Computed values

[HSE] huntite-type TmAl3B4O12 (remark: doubtful): computed widest band gap in the vicinity of the Fermi level = 4.618 eV